Simulation summary

B2NAs (P3m1) | GFN1-xTB (tight binding) (remark: doubtful: it relaxed to a cell whose proportions differ from the given one's by over 8%) | calculated electronic band gap: 0.0 eV
Li2ThBi2 (P-3m1), at 2 GPa | r2SCAN+rVV10 | calculated electronic band gap: 0.6 eV